Calculated properties

According to LAK on r²SCAN geometries, an O atom (bonded to 2 In, 1 Ga and 1 Zn; 2.71 Å from the defect) at an O vacancy holding one H (charge +1; as H on metal; the missing O was bonded to 1 In and 2 Ga; nearest metals Ga at 1.8 Å, In at 2.0 Å, Ga at 2.7 Å, Zn at 3.2 Å and In at 3.3 Å) in amorphous In-Ga-Zn oxide (In:Ga:Zn = 2:1:1) (remark: such values missed their lab check; a learned potential made the glass) has a ¹⁷O C_Q of -1.81 MHz. At the RPBE//rev-vdW-DF2 level, the SiCl<sub>2</sub> adsorbate on the Co/Si-terminated CoSi<sub>2</sub>(110) facet (remark: the same calculation in rev-vdW-DF2 missed its lab check) shows an E<sub>ad</sub> (negative = bound) of -1.51 eV and a formation energy relative to HCl(g), SiH<sub>4</sub>(g) and H<sub>2</sub>(g) of -1.60 eV. According to HSE06, NiAs-type NbS (structure optimized with r2SCAN) (remark: the lattice has imaginary phonons at 295 K in one or more functionals) has an average Fermi velocity of 7.89 ×10⁵ m/s. At the HSE06 (partly with r²SCAN force constants) + T-matrix and Boltzmann transport level, Cd<sub>Ge</sub> in diamond-cubic Ge in Fd-3m (charge state -2, free-carrier scattering neglected) (remark: the same calculation in r2SCAN missed its lab check on dopants that give free carriers) shows a κ<sub>lat</sub>(300 K) at a defect concentration of 1×10¹⁷ cm⁻³ of 66.4 W/m-K, a phonon heat conductivity for 1 × 10¹⁸ defects per cubic centimetre at room temperature of 65.2 W/m-K, a k<sub>L</sub> (300 K, defect conc. 1e19 cm⁻³) of 58.2 W/m-K, a phonon thermal conductivity at room temperature and a defect density of 1 × 10²⁰ cm⁻³ of 39.6 W/m-K and a κ<sub>L</sub> at room temperature with 1 × 10²¹ defects/cm³ of 17.7 W/m-K. According to HISS, N<sub>Ga</sub> in wurtzite GaN in P6<sub>3</sub>mc (μ<sub>tot</sub>(q = +1) = 1 μB, μ<sub>tot</sub>(q = 0) = 0 μB) (remark: the carrier moves to other atoms on the way, and a lower barrier may exist; such barriers missed their lab check, and real ones can be far lower) has a nonradiative hole capture barrier in the Marcus approximation, charge state 0 before capture of 0.73 eV. According to LAK on r²SCAN geometries, an O atom (bonded to 1 In and 2 Ga; 2.56 Å from the defect) at an O vacancy holding two H (charge 0; as two H on metals; the missing O was bonded to 1 In, 1 Ga and 2 Zn; nearest metals Ga at 1.8 Å, Zn at 2.0 Å, In at 2.2 Å, Zn at 2.3 Å and In at 3.6 Å) in a-InGaZnO<sub>4</sub> model prepared by cooling at 270 K/ps (remark: such values missed their lab check; a learned potential made the glass) has a ¹⁷O C_Q of 4.90 MHz. At the optB88-vdW//rev-vdW-DF2 level, the reaction AlH(N(CH3)2)2* → Al(N(CH3)2)2* + H* on Al/Ni-terminated NiAl(110) (remark: the same calculation in rev-vdW-DF2 missed its lab check) shows an energy barrier for the surface reaction from the adsorbed initial state of 0.23 eV and a transition-state energy referenced to the vapour-phase reactant of -2.42 eV. At the r²SCAN level, O<sub>P</sub> in zincblende AlP (defect charge -1, O relaxes away from the ideal site) shows a length of each of the 2 shortest O–Al contacts, counting neighbors of O and of its unrelaxed position of 1.83 Å, a spring constant for stretching between oxygen and each of the 2 closest aluminum atoms adjacent to it or to its initial position of 8.7 eV/Å², an interatomic distance from O to its 3rd nearest Al among the neighbours of O and of its original site of 1.98 Å, a radial force constant for the 3rd shortest O–Al contact (counting Al atoms neighbouring O or its unrelaxed site) of 1.7 eV/Å², an oxygen–aluminum separation for the 4th closest Al in the combined coordination environment of O and its unrelaxed site of 3.06 Å and a radial force constant for the 4th shortest O–Al contact (counting Al atoms neighbouring O or its unrelaxed site) of 0.6 eV/Å².